{"formula": "DyRbO2", "sg": "R-3m", "xc": "DFT-HSE06", "remark": "4f levels left out", "computed minimum direct band gap [eV]": 5.26}